{"formula": "alpha-quartz SiO2", "sg": "P3221", "case": "B on Si's site next to S on O's site, charge -1, C1 symmetry, local vibrational mode: the highest of 2, in a phonon gap", "xc": "DFT-r2SCAN", "remark": "its lab check passed, but had no case like this", "harmonic wavenumber [cm-1]": 931, "harmonic wavenumber (¹⁰B in place of ¹¹B at the defect's B) [cm-1]": 952}
{"formula": "silicon (001) (clean, 2x1 reconstruction)", "case": "band of the Si-H stretch of SiH bonded to two Cl and Ge (one mode per cell) at the reacting site after the step SiH2Cl2(g) → SiHCl2* + H* (at the two atoms of one dimer (bare Si and bare Ge)), cell area 2.4 nm²", "xc": "rev-vdW-DF2", "remark": "the product may have lower forms", "harmonic wavenumber [cm-1]": 2130}
{"formula": "β-Si3N4(0001) covered with NH2 (6.0 nm⁻²) and NH (6.0 nm⁻²)", "case": "band of the C-C stretch of CH bonded to two C and Hf (mixed with the skeletal bend at Hf bonded to five C and three N; the lower in wavenumber of 2 such; one mode per cell) at the reacting site after the step N-H* + HfCp(NMe2)3 → N-Hf(C5H5)(NMe2)2* + HNMe2, cell area 1.5 nm²", "xc": "rev-vdW-DF2", "remark": "such values missed their lab check in r2SCAN+rVV10; the product may have lower forms", "harmonic wavenumber [cm-1]": 1127}
{"formula": "hydroxylated m-HfO2(-111) (2.3 terminal OH and 2.3 μ-OH per nm²)", "case": "band of the bend of OH bonded to two Hf (the 4th highest in wavenumber of 4 such; one mode per cell) at the reacting site after the step O-H* + WF6 → O-WF5* + HF, cell area 1.3 nm²", "xc": "r2SCAN+rVV10", "remark": "such values missed their lab check in r2SCAN+rVV10; the product may have lower forms", "harmonic wavenumber [cm-1]": 616}
{"formula": "4H-SiC", "sg": "P63mc", "case": "Sc on Si's site next to Si on C's site, 4H polytype, charge 0, C3v symmetry, local vibrational mode: the only one, 2-fold degenerate, in a phonon gap", "xc": "HSE06 at r2SCAN's lattice", "remark": "its lab check passed, but had no case like this", "harmonic wavenumber [cm-1]": 650}
{"formula": "amorphous Al2O3 with 7.2 OH per nm²", "case": "band of the antisymmetric Si-C stretch of CH3 bonded to Si (mixed with the rock of CH3 bonded to Si; 2 modes per cell) at the reacting site after the step O-H* + SiMe3(NMe2) → O-SiMe3* + HNMe2, 1.1 nm² cell", "xc": "DFT-PBEsol", "remark": "such values missed their lab check in r2SCAN+rVV10; one small patch, and a learned potential made the glass; the product may have lower forms", "harmonic wavenumber (intensity-weighted mean) [cm-1]": 657}